* Ta3Cr, (110) film, about 9 Å thick: optPBE-vdW computed Eg 0.00 eV
* Zr3PtCu2Al3 in P-62m, (10-10) surface, 5.7 Å film: HSE12s computed Eg 0.00 eV
* Hf₆ZrTi₂ intermetallic in P6/mmm, hexagonal, (101̄0) facet, 12.6 Å thick: HSE06 computed Eg 0.00 eV
* Sr₃SeTe₂ in Immm, orthorhombic: optB88-vdW computed Eg 2.11 eV
* Sc₃FeGa₃Sn₂ intermetallic in P6̄2m, hexagonal, (101̄0) facet, 18.0 Å thick: HSE06 computed Eg 0.00 eV
* manganese germanide (Mn₃Ge₂) in R3̄m, rhombohedral, (101̄1) facet, 12.6 Å thick: PBEsol (remark: doubtful) computed Eg 0.00 eV
* ordered AlP₀.₅Sb₀.₅ in I4̄2d, tetragonal, (110) facet, 6.2 Å thick: HSE12 computed Eg 0.86 eV
* ordered Cs₁.₅Rb₀.₅PdSe₂ in Cm, monoclinic: vdW-DF-cx computed Eg 0.82 eV
* ordered Zr₀.₅Ti₀.₅Sb in P2₁, monoclinic, (001) facet, 11.0 Å thick: PBEsol computed Eg 0.00 eV
* HfTaSi₂C₄ in P3m1, trigonal, (112̄0) facet, 4.9 Å thick: r2SCAN+SOC computed Eg 0.00 eV
* Pd₂Au₃In₈ intermetallic in Cmmm, orthorhombic: HSE06 computed Eg 0.00 eV
* InGa₂N₂As in P3m1, trigonal, (112̄0) facet, 7.1 Å thick: HSE06 computed Eg 1.19 eV
* Ca₃Pd₂Ag intermetallic in P4/mmm, tetragonal, (110) facet, 7.5 Å thick: HSE06 computed Eg 0.00 eV
* strontium iridium oxide (Sr₃IrO₆) in C2/m, monoclinic: r2SCAN computed Eg 0.44 eV
* FeNb2O6 in C2/m, (010) surface, 5.6 Å film: HSEsol computed Eg 2.32 eV [expt.: bulk FeNb2O6 (columbite, Pbcn): optical gap 2.08 eV (Fe2+ to Nb5+ charge-transfer transition)]
* BaMgAu2Zn, (100) film, about 9 Å thick, with Pd for the outermost Au: HSE06 computed Eg 0.00 eV
* barium strontium platinum silicide (BaSrPtSi) in R3m, rhombohedral, (112̄0) facet, 10.7 Å thick: r2SCAN computed Eg 0.00 eV
* rubidium thallium gold iodide (RbTlAu₂I₄) in I222, orthorhombic, (010) facet, 8.5 Å thick: HSE06 computed Eg 3.42 eV
* LaPtAs in I41md: HSE06 computed Eg 0.00 eV
* CuNCO in P2₁/m, monoclinic: LDA computed Eg 1.56 eV
* zirconium aluminum oxide (Zr₆AlO) in R3̄, rhombohedral, (112̄0) facet, 8.4 Å thick: r2SCAN+SOC computed Eg 0.00 eV
* LaCu2P2, (10-11) film, about 12 Å thick (on the ordered crystal's own axes): HSE06 computed Eg 0.00 eV
* Ti2Al3 in P4/m, (110) surface, 17.7 Å film: HSEsol computed Eg 0.00 eV
* cesium gold arsenide (Cs₅AuAs₂) in R3̄m, rhombohedral, (112̄0) facet, 12.3 Å thick: HSE12 computed Eg 0.72 eV
* La₆PSb₅ in C2/m, monoclinic: r2SCAN computed Eg 0.00 eV
* potassium mercury sulfide (KHgS) in C2/m, monoclinic, (001) facet, 7.1 Å thick: optB88-vdW computed Eg 1.13 eV
* ruthenium phosphide (RuP) in C2/m, monoclinic: vdW-DF2 computed Eg 0.00 eV
* Pb3CdS2Se2 in R-3m: optB86b-vdW computed Eg 0.56 eV
* ordered Hf₀.₆Zr₀.₄S₁.₂Te₀.₈ in Cm, monoclinic, nanosheet, 2-layer stack: BEEF-vdW computed Eg 0.00 eV
* LaPd₂Sn₂ intermetallic in C2/m, monoclinic, (100) facet, 8.4 Å thick: HSE06 computed Eg 0.00 eV
* LaPd₂Rh₂Hg intermetallic in Imm2, orthorhombic: PBEsol+SOC computed Eg 0.00 eV
* MgAl2Se4 in I-42m: GW (G0W0 from HSE06) computed Eg 3.94 eV